DFT results

According to r2SCAN meta-GGA, TiY5N6 in C2/m has a DOS near EF (about ±0.4 eV) of 0.171 states/eV per atom.
According to SOGGA, a neutral Ni vacancy in Pt2NiCu5 in Pbam (32-atom cell) has a DOS near EF (about ±0.4 eV) of 0.794 states/eV per atom.
At the HSE06 hybrid DFT level, a neutral Te vacancy defect (v_Te) (next to 3 Ca and 3 Sr) in LaCa3Sr2Te6 in C2/m (cell size N_atoms = 36) shows a DOS near EF (about ±0.4 eV) of 0.240 states/eV per atom.
At the GGA-PBEsol level, an Au substitutional on Co (Au_Co) (site 1 of 3) in NiCo3P4 in Pm (site fraction 1/12) shows a DOS near EF (about ±0.4 eV) of 0.564 states/eV per atom.
At the GGA-PBEsol level, Cu3Sr2O5 in Cmmm shows a DOS near EF (about ±0.4 eV) of 0.267 states/eV per atom.
According to HSE06 hybrid DFT, S substituting for N in La9In3N2 in P-3m1 (1 in 4) has a DOS near EF (about ±0.4 eV) of 0.596 states/eV per atom.
According to r2SCAN+rVV10, Mo3TaS4Te4 in Pm has a DOS near EF (about ±0.4 eV) of 0.290 states/eV per atom.
According to HSE06 hybrid DFT, a Pb substitutional on Pt (Pb_Pt) in Pt2CaO4 in P4_2/mmc (site fraction 1/8) has a DOS near EF (about ±0.4 eV) of 0.422 states/eV per atom.
At the HISS level, a N substitutional on O (N_O) in YLa2MgO in P4/mmm (site fraction 1/6) shows a DOS near EF (about ±0.4 eV) of 0.695 states/eV per atom.
According to HISS, a Hf substitutional on Ca (Hf_Ca) in ZnRuCa in C2/m (site fraction 1/12) (remark: doubtful: the cells may differ in a second way, such as a distortion that only some of them made, so their differences needn't come from the stated change) has a DOS near EF (about ±0.4 eV) of 0.363 states/eV per atom.
At the N12 level, ordered Zr0.5Ti0.5AsTe0.75Se0.25 in C2 shows a DOS near EF (about ±0.4 eV) of 0.256 states/eV per atom.
At the GFN1-xTB (tight binding) level, Ga3B15P16O2 in Cm (pair in the middle configuration) shows a DOS near EF (about ±0.4 eV) of 0.078 states/eV per atom.
According to GGA-PBEsol, a neutral Cu vacancy defect (v_Cu) (next to 6 Cu and 6 Pt) in Cu5Pt7 in Pmm2 (cell size N_atoms = 36) has a DOS near EF (about ±0.4 eV) of 0.794 states/eV per atom.
At the OFR2 level, BaIrPtS6 in P312 shows a DOS near EF (about ±0.4 eV) of 0.811 states/eV per atom.
According to optB86b-vdW, Ca substituting for Mg in MgIr2In in Fm-3m (1 in 8) has a DOS near EF (about ±0.4 eV) of 0.390 states/eV per atom.
According to optPBE-vdW, a neutral Ru vacancy in Ru2BiO6 in P-31m (27-atom cell) has a DOS near EF (about ±0.4 eV) of 0.650 states/eV per atom.